Q: What does rev-vdW-DF2 give for CH2CNHCH2(ads) on Co(0001)?
A: The shortest bond from adsorbate C to surface Co is 1.92 Å, the shortest bond from adsorbate N to surface Co is 2.03 Å, the longest C-H bond length within the adsorbate is 1.13 Å, the C-C bond length within the adsorbate is 1.43 Å, the longest C-N bond length within the adsorbate is 1.45 Å and the N-H bond length within the adsorbate is 1.03 Å.

Task: estimate the rev-vdW-DF2 result for C2H4 on Al/Co-terminated CoAl(110).
Answer: shortest bond from adsorbate C to surface Co 2.01 Å, shortest bond from adsorbate C to surface Al 2.30 Å, shortest bond from adsorbate H to surface Co 1.76 Å, longest C-H bond length within the adsorbate 1.17 Å and C-C bond length within the adsorbate 1.46 Å